DFT results

| Compound | Case | Theory | Remark | Result |
|---|---|---|---|---|
| clean AlN(10-10) surface | ordered monolayer of the carboxylic acid C13H23F3O2 (R-COOH → RCOO* + H*, R = 12,12,12-trifluorododecyl, H* on a surface anion) | r2SCAN+rVV10 on rev-vdW-DF2 geometries | this kind of calculation missed its lab check | packing density with the lowest energy per molecule (out of 2.59, 3.24 and 4.32) 3.24 molecules/nm² |
| unmodified nickel (111) | ordered monolayer of the thiol C12H23F3S (R-SH → RS* + ½ H2, R = 12,12,12-trifluorododecyl) | r2SCAN+rVV10 on rev-vdW-DF2 geometries | this kind of calculation missed its lab check | packing density with the lowest energy per molecule (out of 3.21, 3.85 and 4.81) 3.21 molecules/nm² |
| wurtzite ZnO, clean (10-10) surface | ordered monolayer of the phosphonic acid C12H11O3P (R-PO(OH)2 → RPO3H* + H*, R = biphenyl-4-yl, H* on a surface anion) | rev-vdW-DF2 | this kind of calculation missed its lab check; at one density or more, protons moved, so the layer isn't quite the equation's product | packing density with the lowest energy per molecule (out of 2.39, 2.98 and 3.98) 2.98 molecules/nm² |
| unmodified aluminum (111) | ordered monolayer of the carboxylic acid C3H6O2 (R-COOH → RCOO* + ½ H2, R = ethyl) | r2SCAN+rVV10 on rev-vdW-DF2 geometries | this kind of calculation missed its lab check | packing density with the lowest energy per molecule (out of 3.63, 4.15 and 4.84) 4.84 molecules/nm² |
| clean NiAl(110) surface | ordered monolayer of the thiol C12H10S (R-SH → RS* + ½ H2, R = biphenyl-4-yl) | rev-vdW-DF2 | this kind of calculation missed its lab check | packing density with the lowest energy per molecule (out of 3.46 and 4.33) 4.33 molecules/nm² |
| bare Pt(111) | ordered monolayer of the phosphonic acid C12H24F3O3P (R-PO(OH)2 → RPO3H* + ½ H2, R = 12,12,12-trifluorododecyl) | r2SCAN+rVV10 on rev-vdW-DF2 geometries | this kind of calculation missed its lab check; at one density or more, includes a rearrangement of the surface | packing density with the lowest energy per molecule (out of 3.75, 4.28 and 5) 5.00 molecules/nm² |
| unmodified copper (100) | ordered monolayer of the thiol C6HF5S (R-SH → RS* + ½ H2, R = pentafluorophenyl) | rev-vdW-DF2 | this kind of calculation missed its lab check; without the metal adatoms that real thiolates bind | packing density with the lowest energy per molecule (out of 2.63, 3.16 and 3.94) 3.94 molecules/nm² |
| bare tetragonal SrTiO3(001), SrO-ended | ordered monolayer of C6H6O (R-OH → RO* + H*, R = phenyl, H* on a surface anion) | r2SCAN+rVV10 on rev-vdW-DF2 geometries | this kind of calculation missed its lab check | packing density with the lowest energy per molecule (out of 2.2, 3.3 and 4.95) 2.20 molecules/nm² |
| clean MgO(100) surface | ordered monolayer of the thiol C8H18S (R-SH → RS* + H*, R = octyl, H* on a surface anion) | rev-vdW-DF2 | this kind of calculation missed its lab check; at one density or more, protons moved, so the layer isn't quite the equation's product | packing density with the lowest energy per molecule (out of 3.25, 3.79 and 4.55) 4.55 molecules/nm² |